MgZn3Cd2S4Se2 (P1) / DFT (PBEsol) / heat of formation -0.80 eV atom⁻¹
Ni$_4$CuAuAl$_{10}$ intermetallic (C2) / DFT (PBEsol) / heat of formation -0.30 eV atom⁻¹
Y$_6$C$_3$BrCl$_5$ (Cm) / DFT-LDA (remark: doubtful: it includes the strain energy of another functional's geometry) / heat of formation -1.79 eV atom⁻¹
palladium telluride (Pd$_5$Te) (Cmmm) / hybrid DFT (HSE06) (remark: doubtful: it includes the strain energy of another functional's geometry) / heat of formation -0.31 eV atom⁻¹
orthorhombic Cl$_{18}$K$_2$RbV$_3$ (No. 44) / DFT (PBEsol) / heat of formation -1.29 eV atom⁻¹
Mg2Au3Bi (P4/mmm) / optB88-vdW (remark: doubtful: it includes the strain energy of another functional's geometry) / heat of formation -0.38 eV atom⁻¹
EuSeS (Cm) / DFT (PBEsol) / heat of formation -1.42 eV atom⁻¹
Sr$_2$In$_3$Bi$_2$ intermetallic (C2/m) / TM (remark: doubtful: it includes the strain energy of another functional's geometry) / heat of formation -0.44 eV atom⁻¹
scandium aluminum oxide (Sc$_6$Al$_2$O) (Fm$\bar{3}$m) / hybrid DFT (HSE06) / heat of formation -0.93 eV atom⁻¹
iron nickel rhodium sulfide (FeNiRh$_4$S$_8$) (F$\bar{4}$3m) / DFT (PBEsol) / heat of formation -0.55 eV atom⁻¹
strontium calcium telluride (SrCa$_2$Te$_3$) (Immm) / PET-OMat-S+D3(BJ) (machine-learned potential) / heat of formation -1.71 eV atom⁻¹
LaRhIn intermetallic (P$\bar{6}$2m) / r²SCAN+D3(BJ) / heat of formation -0.82 eV atom⁻¹